First-principles data

| crystal | symmetry | case | theory | cubic forces at classical thermal displacements percent of harmonic | four phonon percent of heat carrying phonons scattering | tunnelling percent of conductivity |
|---|---|---|---|---|---|---|
| CaMn<sub>2</sub>SnO<sub>6</sub> | R3 | 300 K | r2SCAN+U | 15 | 5 | 4 |